First-principles data

According to HSE06 on r2SCAN geometries, a Zn atom (bonded to 4 O; 3.98 Å from the defect) at interstitial H (charge -1; as a hydroxyl; nearest metals Zn at 2.4 Å, Zn at 2.5 Å, Ga at 2.5 Å, In at 2.8 Å and Ga at 3.0 Å) in amorphous In-Ga-Zn-O (In:Ga:Zn = 2:1:3) (remark: such values missed their lab check; a learned potential made the glass; metals trap two of the electrons, and in HSE06 such forms are almost never as stable as charge +1; includes a lasting rearrangement of the glass) has a ⁶⁷Zn quadrupole coupling constant (C_Q) of 30.3 MHz.

At the rev-vdW-DF2 level, SiH3CH3* scission to SiH2CH3* + H* over Ni-terminated δ-phase Ni2Si (100) (lattice axes b < a < c) carrying 7.6 preadsorbed CH3 per nm² (1.05 nm² cell) (remark: this method missed its lab check on clean surfaces' barriers; the layer rearranges into a higher form than its reference, and a lower one may exist; the search may have missed a lower arrangement of the layer; getting through the layer probably has a higher barrier; it binds differently on the clean surface) shows a ΔEa,app (covered − clean), with gas-phase reference states of 1.88 eV.

According to RPBE on r2SCAN geometries, an extra Si atom in amorphous Ni50Ta50 (relaxed from the largest voids, mean over sites) (remark: not checked against measurements; a learned potential made the glass; other atoms move most in some hops) has a saddle-point solution energy of the lowest-barrier hop vs. bulk Si of 0.39 eV.

At the r2SCAN+rVV10 level, Gd-doped polar orthorhombic HfO2 (Pca2₁) with Gd on 6.25% of cation sites and charge-compensating vacancies on 1.56% of O sites (clamped to the polar phase's (111) plane at +1% biaxial strain, in its own lowest orientation, one quasi-random Hf30Gd2O63 cell) (remark: not checked against measurements) shows a ΔE vs. polar Pca21 film of 0.0 meV per formula unit.

According to r2SCAN+rVV10, a free-standing Hf0.5Zr0.5O2 slab (parent phase: polar orthorhombic Pca21, orientation: (011), cation layers: 8) (polar axis c, Hf and Zr in alternate planes, with 1 × (O added as a peroxide) on each face per 37 Å² cell, faces named by its polarization as cut) (remark: not checked against measurements; the film left that phase as it relaxed, and what it became depends on the search) has a CN_eff (cation layer 7 from the polarization's positive face) of 6.9 and a CN_eff (cation layer 8 from the polarization's positive face) of 5.8.

At the HSE06 on r2SCAN geometries level, an O atom (bonded to 2 Ga and 1 Zn; 3.80 Å from the defect) at an O vacancy (charge 0; the missing O was bonded to 1 Ga and 2 Zn; nearest metals Ga at 1.4 Å, Zn at 1.5 Å, Zn at 1.8 Å, Ga at 3.3 Å and Ga at 3.4 Å) in amorphous Ga-Zn oxide (Ga:Zn = 1:1) (remark: such values missed their lab check; a learned potential made the glass) shows a ¹⁷O quadrupolar coupling constant C_Q of 6.24 MHz.

According to harmonic transition-state theory on r2SCAN+rVV10//rev-vdW-DF2, the cleavage of adsorbed Ru(C6H6)(chd) into surface-bound Ru(C6H6) and chd fragments on Ru(10-11) (chd: 1,3-cyclohexadiene) (remark: the same calculation in rev-vdW-DF2 missed its lab check on barriers; the path may rise further; only an estimate, as no saddle converged) has a log10 of the forward rate constant in s⁻¹ at 200 °C of 1.2, a log10 of the forward rate constant in s⁻¹ at 300 °C of 3.3, a log10 of the forward rate constant in s⁻¹ at 400 °C of 4.7 and a common logarithm of the reaction probability per molecule striking the surface from the gas at 300 °C of 0.0.

According to HSE06-D3(BJ)//r2SCAN+rVV10, the reaction O-H* + ZrCl4 → O-ZrCl3* + HCl (first ligand exchange) on hydroxylated anatase TiO2(001), OH_t density = 4.7 nm⁻² (t = terminal) (1.28 nm² cell) (remark: not checked against measurements) has a reactant adsorption energy (negative if bound) of -1.55 eV, an energy change on going from the separated reactants to the separated products of -0.83 eV and a reaction energy for the lowest-energy site found, between separated reactants and separated products of -0.97 eV.

At the DFT-r2SCAN level, an O atom (bonded to 1 In, 1 Ga and 1 Zn; to 2 In, 1 Ga and 1 Zn without the defect; 3.28 Å from the defect) at an O vacancy with one H 3.3 Å away (charge -1; as H on metal; the missing O was bonded to 2 In and 2 Zn; the metals nearest to the vacant site are In at 1.6 Å, Zn at 1.8 Å, Zn at 2.0 Å, Zn at 2.3 Å and Zn at 3.6 Å) in amorphous In-Ga-Zn-O (In:Ga:Zn = 5:1:6) (remark: such values missed their lab check; a learned potential made the glass; it may ionize in a larger cell; metals trap two of the electrons, and in HSE06 such forms are almost never as stable as charge +1) shows a ¹⁷O quadrupolar coupling constant C_Q of 4.17 MHz and an EFG asymmetry parameter η of 0.21.

At the TASK on r2SCAN geometries level, substitutionally Si-doped MgZnO2 (Pmc21), Si_Mg on 3.12% of the Mg sites, 6.6×10²⁰ cm⁻³ (ordered alloy, periodic array of neutral dopants, at the undoped r2SCAN lattice, no spin-orbit coupling) (remark: not checked against measurements) shows an EV(doped) − EV(undoped) with the host cores aligned of -0.003 eV, an unfolded weight at the valence band edge Ev of 90 %, a Si contribution to the valence band maximum of 0.0 %, a change in CBM energy due to doping, with the host atom cores as reference of -0.185 eV, a spectral weight PKm(k) of the conduction band edge state of 97 % and a fraction of the conduction band edge state on silicon of 0.8 %.

At the DFT-r2SCAN level, a Ga atom (bonded to 4 O; 3.42 Å from the defect) at an O vacancy (charge 0; the missing O was bonded to 3 Ga; nearest metals Ga at 1.5 Å, Ga at 1.6 Å, Ga at 2.1 Å, Ga at 3.3 Å and Ga at 3.4 Å) in a-In-Ga-O (cation ratio In:Ga = 1:5) (remark: not checked against measurements; a learned potential made the glass; with the core hole its sign may differ) shows an initial-state contribution to the Ga 1s binding energy shift from the average over Ga atoms in the defect-free film of -0.09 eV and an initial-state Ga 1s core-level binding energy shift relative to the same atom in the defect-free structure of -0.06 eV.

According to r2SCAN ΔSCF on r2SCAN+rVV10 geometries, a C atom (bonded to H, 2 C and Co, and to Ni of the surface) of intact adsorbed CoCp2 on clean NiSi(010) surface (indexed in Pnma with b as the shortest axis) (coverage 0.89 per nm²) (remark: not checked against measurements; the thin slab distorts; the surface is metastable, as it has a lower form; partly dissociated, with a bond stretched by over 18%; a bond of the surface opens) has a C 1s BE shift from C with 4 bonded H neighbors in CH4 vapor (WF of the adsorbate-free surface added) of -1.50 eV, an initial-state C 1s binding energy shift (vs. C bound to 4 H in gaseous CH4, work function of the adsorbate-free surface added) of 2.77 eV and a final-state (FS) term of the C 1s CLS (ref. C bound to 4 H in CH4 gas, adsorbate-free surface WF added) of -4.27 eV.